Simulation summary

compound	system	functional	remark	result
HN(CH3)2 adsorbed on Ir(111)	-	r²SCAN+rVV10//rev-vdW-DF2	the same calculation in rev-vdW-DF2 missed its lab check	energy of adsorption (negative = exothermic) -1.81 eV; formation energy referenced to gas-phase CH₄, NH₃ and H₂ 0.30 eV
aqueous cleavage of the Si-O bond of Si(OH)2-O in the ring Si(OH)2O(Si(OH)2O)3 (a cluster model of SiO2) by OH⁻	associative attack at 1 molar etchant, with 3 more water molecules included explicitly	LC-ωPBE-D3(BJ)/SMD//B3LYP-D4	this method missed its lab check; the change with temperature is unreliable	log₁₀(k_TST/s⁻¹) per bond (80 °C, [etchant] = 1 M) 4.3
(Y, Cl)-codoped TiO₂ in the α-PbO₂ structure (1 Y_Ti + 1 Cl_O in 8 f.u.)	most stable of the configurations tested, unstressed, P1 space group	r²SCAN+rVV10	not checked against measurements; the α-PbO2-type cell is partly reconstructed; functionals give different forms of the α-PbO2-type cell; the α-PbO2-type cell's phonons weren't tested	average Y–ligand bond length 2.284 Å; ECoN(Y) 5.9; average Ti–ligand bond length 1.917 Å; ECoN(Ti) 4.8
gaseous AlMe2(NEtMe)	name: (ethylmethylamido)dimethylaluminium	ωB97M-V//ωB97X-D3(BJ)	not checked against measurements; the ion is at best metastable	electron affinity (adiabatic) -0.31 eV; VDE of the anion 0.35 eV
wz-Al₀.₈₃Sc₀.₁₇N with a cation-site In concentration of 2.08%	σ = 0, single SQS configuration, Al₃₉Sc₈InN₄₈	r2SCAN meta-GGA	not checked against measurements	unit-cell parameter a 3.189 Å; c-axis lattice parameter 5.036 Å
the gas-phase ligand exchange SiH2Cl2 + BH3 → SiH3Cl + BH2Cl	-	transition-state theory with Eckart tunneling on CCSD(T)//ωB97X-D3(BJ)	not checked against measurements	decadic logarithm of the reaction rate constant in cm³ per molecule per second at 100 °C in the high-pressure limit -21.5; decadic logarithm of the reaction rate constant in cm³ per molecule per second at 200 °C in the high-pressure limit -19.8; decadic logarithm of the reaction rate constant in cm³ per molecule per second at 300 °C in the high-pressure limit -18.7; decadic logarithm of the reaction rate constant in cm³ per molecule per second at 400 °C in the high-pressure limit -17.8
C14 Os₂Sc	monocrystalline, zero surface specularity, mean over crystallographic orientations	RPBE + a Boltzmann size-effect model	not checked against measurements; its bulk resistivity comes from a calculation that missed its lab check; the mean free path is too short for Boltzmann transport to be reliable	electrical resistivity at T = 295 K for a square cross-section interconnect line with 5 nm width 110 micro-ohm cm; electrical resistivity at T = 295 K for a square cross-section interconnect line with 10 nm width 95.3 micro-ohm cm; electrical resistivity at T = 295 K for a square cross-section interconnect line with 20 nm width 88.3 micro-ohm cm; electrical resistivity at T = 295 K for a square cross-section interconnect line with 50 nm width 84.3 micro-ohm cm
bare Si(100), with buckled dimers (p(2×2)) versus amorphous Si2N2O with 1.7 NH2, 3.4 OH and 3.4 NH per nm²	initial uptake of SnCl4 with no inhibitor, precursor pressure at the surface 10 Pa	transition-state theory on rev-vdW-DF2//r²SCAN+rVV10 (no better than guessing on published processes)	this method missed its lab check on sticking probabilities; first steps on ideal surfaces, not a film's selectivity; one patch of a glass that a learned potential made; the slab has a lower form; this approach missed its lab check on selectivity; uptake on Si2N2O may be too high; uptake on bare Si may be too high	rate of uptake on bare silicon normalised to that on Si₂N₂O (log10 of the ratio, 250 °C) 3.3; rate of uptake on bare silicon normalised to that on Si₂N₂O (log10 of the ratio, 400 °C) 3.5; rate of uptake on bare silicon normalised to that on Si₂N₂O (log10 of the ratio, 550 °C) 3.7